{"formula": "tetragonal PbIn", "sg": "P4/mmm", "case": "lattice fixed to that of InSn", "xc": "WC", "electronic DOS in a window of about ±0.2 eV centered on the Fermi energy [states/eV per atom]": 0.464, "mean Fermi velocity ⟨vF⟩ [10⁵ m/s]": 11.46}
{"formula": "orthorhombic PdNb₅", "sg": "Cmmm", "case": "+2% biaxial (010) strain at constant perpendicular cell length", "xc": "DFT (r2SCAN)", "electronic DOS in a window of about ±0.2 eV centered on the Fermi energy [states/eV per atom]": 0.881, "ΔE vs. the undeformed cell [meV/atom]": 17.00, "average in-plane stress (tensile positive) [GPa]": 7.343}
{"formula": "cubic InCu₄Lu", "sg": "F4̄3m", "case": "+3.6% biaxial (001) strain at constant perpendicular cell length", "xc": "DFT-PBEsol", "electronic DOS in a window of about ±0.2 eV centered on the Fermi energy [states/eV per atom]": 0.128, "ΔE vs. the undeformed cell [meV/atom]": 30.29, "average in-plane stress (tensile positive) [GPa]": 8.358}
{"formula": "trigonal W₂TiTa₃C₃", "sg": "P3m1", "xc": "optB86b-vdW", "electronic DOS in a window of about ±0.2 eV centered on the Fermi energy [states/eV per atom]": 0.490}